* HfNbSn2S8 (space group P3m1), Bi substituting for Sn (site 2 of 2), 1 in 6: LDA (remark: doubtful: it includes the strain energy of another functional's geometry) ΔE_sub 1.42 eV